DFT results

- AlWO4 (C2/m): DFT (r2SCAN) energy given off on taking up solid Ni 0.00 eV per Ni atom, mass that the first step takes up as Ni 0.0 %